1. bare Cu(111), reaction SiH2(NEt2)2 → C8H21N2Si* + H* (by C-H scission; SiH2(NEt2)2 = bis(diethylamino)silane) at a full inhibitor layer of butanethiol (bound by BuSH → C4H9S* + ½ H2; 6.1 per nm²), less one molecule per cell,, 1.48 nm² cell: optB88-vdW//r2SCAN+rVV10 (remark: not checked against measurements) reaction energy (from the separated reactants to the adsorbed products) 1.15 eV
2. bare TiN(100), reaction [C3H4F3S]* + MoCl5 → Cl* + [C3H4F3S]MoCl4 at a full inhibitor layer of CF3C2H4SH (bound by CF3C2H4SH → C3H4SF3* + ½ H2; 5.6 per nm²), less one molecule per cell,, 1.78 nm² cell: r2SCAN+rVV10 (remark: not checked against measurements; from a constrained structure, not a true saddle; the top may be a constrained point on the way into the layer) transition-state energy (relative to the separated reactants) 0.47 eV
3. amorphous HfO2 surface with an OH density of 6.7 nm⁻², reaction Si3H8 → SiH2(SiH3)* + SiH3*, cell footprint 1.19 nm², gas pressure set to 10 Pa: transition-state theory on rev-vdW-DF2//r2SCAN+rVV10 (remark: this method missed its lab check on sticking probabilities; a higher saddle may lie on the way; a lower path may exist; one patch of a glass that a learned potential made; other bonds change too; the product can fall back, so it assumes a further step that takes 1 s; with estimated vibrations) log10 of the net rate per site in s⁻¹, ignoring competing reactions (150 °C) -10.9, log10 of the net rate per site in s⁻¹, ignoring competing reactions (250 °C) -11.7, log10 of the net rate per site in s⁻¹, ignoring competing reactions (350 °C) -12.2, log10 of the net rate per site in s⁻¹, ignoring competing reactions (450 °C) -12.6
4. β-Si3N4(0001) with Cl and NH coverages of 6.0 and 6.0 nm⁻², reaction Ru(tmm)(CO)3 → Ru(tmm)(CO)2* + CO (Ru(tmm)(CO)3 = tricarbonyl(trimethylenemethane)ruthenium), cell footprint 1.50 nm², gas pressure set to 10 Pa: transition-state theory on r2SCAN+rVV10 (remark: this method missed its lab check on sticking probabilities) Arrhenius activation energy of the reaction from the adsorbed state (250 °C) 1.85 eV, log10 of the prefactor of the reaction from the adsorbed state in s⁻¹ (250 °C) 13.7, log10 of the rate constant of the reaction from the adsorbed state in s⁻¹ (250 °C) -4.0, log10 of the reverse rate constant in s⁻¹ (250 °C) 9.7, log10 of the reaction probability per collision (250 °C) -18.3
5. clean W(110), reaction C3H7O* + H2O → iPrOH + OH* at a full inhibitor layer of isopropanol (bound by iPrOH → C3H7O* + ½ H2; 4.0 per nm²), cell footprint 1.48 nm², gas pressure set to 10 Pa: transition-state theory on rev-vdW-DF2//r2SCAN+rVV10 (remark: r2SCAN+rVV10 missed its lab check on layers' densities and losses; the top comes before the co-reactant splits) log10 of the reverse rate constant in s⁻¹ (250 °C) 11.2, log10 of the reaction probability per collision (250 °C) -4.3
6. clean Ru(10-10), reaction [C5H14NSi]* + Hf(NMe2)4 → NMe2* + [C5H14NSi]Hf(NMe2)3* (Hf(NMe2)4 = tetrakis(dimethylamido)hafnium) at a full inhibitor layer of (dimethylamino)trimethylsilane (bound by SiMe3(NMe2) → SiC5H14N* + ½ H2; 2.2 per nm²), cell footprint 0.92 nm², gas pressure set to 10 Pa: transition-state theory on rev-vdW-DF2//r2SCAN+rVV10 (remark: not checked against measurements; a structure isn't fully relaxed; crowded by its periodic images; from a constrained structure, not a true saddle; its electronic state is in doubt; r2SCAN+rVV10's magnetism here may be an artefact; with estimated vibrations) log10 of the rate constant of the reaction from the adsorbed state in s⁻¹ (250 °C) -25.4
7. amorphous SiO2 surface with an OH density of 4.1 nm⁻², reaction CoCp(CO)2 → Co(C5H5)(CO)* + CO (CoCp(CO)2 = dicarbonyl(cyclopentadienyl)cobalt) at a full inhibitor layer of bis(dimethylamino)dimethylsilane (bound by SiMe2(NMe2)2 + H* → SiC4H12N* + C2H7N; 2.1 per nm²), cell footprint 1.45 nm², gas pressure set to 10 Pa: transition-state theory on r2SCAN+rVV10 (remark: not checked against measurements; its electronic state is in doubt; one patch of a glass that a learned potential made; the slab has a lower form; with estimated vibrations) log10 of the net rate per site in s⁻¹, ignoring competing reactions (150 °C) -19.2, log10 of the net rate per site in s⁻¹, ignoring competing reactions (250 °C) -15.6, log10 of the net rate per site in s⁻¹, ignoring competing reactions (350 °C) -13.1
8. Cu2O(100) with bridging OH at an areal density of 5.6/nm², standing in for copper's native oxide, reaction O-H* + HfCl4 → O-HfCl3* + HCl at a full inhibitor layer of 3-hexyne (bound by hexyne + H* → C6H11*; 2.8 per nm²), cell footprint 1.43 nm², gas pressure set to 10 Pa: transition-state theory on optB88-vdW//r2SCAN+rVV10 (remark: not checked against measurements; a higher saddle may lie on the way; an unconfirmed saddle; the rate leaves out the wait in a deeper state, so may be far too fast; with estimated vibrations) Arrhenius activation energy of the reaction from the adsorbed state (250 °C) 0.79 eV, log10 of the rate constant of the reaction from the adsorbed state in s⁻¹ (250 °C) 5.5, log10 of the reaction probability per collision (250 °C) -2.2